When SeS in P4/mmm is calculated with WC, the density of states N(E) averaged over approximately EF ± 0.2 eV is 0.478 states/eV per atom and the mean Fermi velocity ⟨vF⟩ is 14.57 10⁵ m/s.
We ran r²SCAN on a bismuth atom occupying a titanium lattice site in Mn₂O₆SnTi in No. 146 (on 1 of 4 sublattice sites) (remark: doubtful: it includes the strain energy of another functional's geometry) and found that its energy of substitution is 7.26 eV.
We ran LDA on the (010) surface of GdYGe2 in Amm2 (4.3 Å film) and found that its net spin moment is 1.99 μB per atom.
We ran HSE06 on the (010) surface of alpha-PbO2-type O₂Ti (11.0 Å thick layer) and found that its ionization potential is 8.13 eV. Measurements on O2Ti (anatase, I41/amd) find an ionisation energy of 7.3 eV (valence band maximum relative to vacuum).
When Cu₆S₂Se₃Te in No. 156 is calculated with PBE+D3(BJ), the formation enthalpy is -0.07 eV atom⁻¹.
We ran GGA-PBE on the (101̄0) surface of LaNiZn in No. 189 (6.2 Å thick layer) and found that its workfunction is 2.08 eV.
When a two-dimensional structure of BiSbSeTe₂ in No. 12 (thickness of 2 layers) is calculated with HSE06@PBE, the ionization potential is 4.97 eV.
When a two-dimensional structure of Bi₂Pb₃Sb₄Te₁₂ is calculated with r²SCAN, the electron effective mass m* is 0.11 m_0.
We ran GLLB-SC on ordered Zn₃Mo₀.₅W₀.₅N₄ in No. 6 and found that its electron effective mass m* is 1.54 m_0.
When a film, in (112̄0) orientation, of AsGaInN (about 7 Å thick, orientation given in the ordered crystal's axes, with antimony in place of the outermost arsenic) is calculated with LDA, the theoretical direct band gap is 0.452 eV.
When a two-dimensional structure of GaS in No. 186 (thickness of 3 layers) is calculated with RPBE+D3, the hole effective mass mh* harmonically averaged over directions is 4.997 m_0.
We ran PW91 on the (100) surface of Li₃PS₄ in No. 121 (11.1 Å thick layer) and found that its theoretical direct band gap is 2.314 eV.
We ran GGA-PBEsol on a phosphorus atom occupying a carbon lattice site (next to 6 Hf) in C₅Hf₂Ta₃ in No. 12 (on 1 of 15 sublattice sites) and found that its energy of substitution is 1.14 eV.
We ran PET-OMat-S (machine-learned potential) on the (100) surface of Ga₃LaPd in No. 119 (8.5 Å thick layer) and found that its surface energy is 0.90 J m⁻².
We ran PBE0@PBE on a two-dimensional structure of Hf₃S₄Se₂ in No. 8 (thickness of 2 layers) and found that its theoretical direct band gap is 2.454 eV.
When the (100) surface of O₂V(R) (6.8 Å thick layer) is calculated with GGA-PBE, the net spin moment is 0.33 μB per atom.
We ran PBE+D3(BJ) on a sheet of HfTaSe4 in C2/m (1 layer) and found that its energy of cleavage is 0.53 J m⁻².
We ran GGA-PBEsol on AsMn in No. 62 and found that its formation enthalpy is -0.31 eV atom⁻¹. When AsMn (P63/mmc) is measured, the formation enthalpy is -59 kJ/mol (single crystal, 298.15 K).
We ran LDA on the (100) surface of Sr2TiSnO6 in I4/m (11.2 Å film) and found that its theoretical band-gap energy is 2.67 eV.
When the (110) surface of zinc-blende InP in F-43m (16.8 Å film) is calculated with HSE06@PBE, the ionization potential is 5.57 eV. Measurements on it find an ionisation energy of 5.69 eV (zincblende, (110) face, 300 K, photoemission).
We ran GGA-PBE on the (100) surface of Pd2GeSi in Pmn21 (3.5 Å film) and found that its workfunction is 4.71 eV.
When a nitrogen atom occupying an oxygen lattice site (site 1 of 3) in Ge₃HfO₈ in No. 65 (x_N = 12.5%) is calculated with r²SCAN (remark: doubtful), the maximum site-projected spin moment is 0.651 Bohr magnetons.
When H₃ISr₂ in No. 164 is calculated with HSEsol, the theoretical largest eigenvalue gap in the neighborhood of the Fermi level is 2.787 eV and the theoretical HOMO-LUMO energy gap ΔEHL is 2.787 eV.
We ran MACE-MPA-0 (machine-learned potential) on the (010) surface of ordered In₀.₅Al₀.₅Bi in No. 38 (9.1 Å thick layer) and found that its surface energy is 0.27 J m⁻².